Calculated properties

According to r²SCAN+rVV10, the (0001) surface plane of diyttrium carbide electride [R-3m, no. 166] has a surface energy σ of 1.0 J/m^2.
According to hybrid DFT (HSE06), PbO2 [I4/m] has a formation energy of -0.7 eV/atom. Experiment gives PbO2 (β, tetragonal, P42/mnm) a formation enthalpy of -276.6 kJ/mol (298 K).